DFT results

W6IrNi (Pm-3, cubic) by SCAN → enthalpy of formation 0.0 eV/atom
TiRu4 (I4/m, tetragonal) by DFT (PBEsol) → enthalpy of formation -0.1 eV/atom
BaZrN2 (P4/nmm, tetragonal) by DFT (PBEsol) → enthalpy of formation -1.4 eV/atom
Y2PdGe (Amm2, orthorhombic) by HSE06 hybrid DFT → enthalpy of formation -1.1 eV/atom
TiNbFe (Imma, orthorhombic) by DFT-LDA (remark: doubtful: it includes the strain energy of another functional's geometry) → enthalpy of formation -0.1 eV/atom
RbSrSb (P4/nmm) by DFT (PBEsol) → enthalpy of formation -0.8 eV/atom
Y2AgSi (Amm2) by DFT-LDA → enthalpy of formation -0.6 eV/atom
ZrWSn2S8 (C2/m, monoclinic) by PET-MAD-S 1.6 (machine-learned potential) → enthalpy of formation -0.8 eV/atom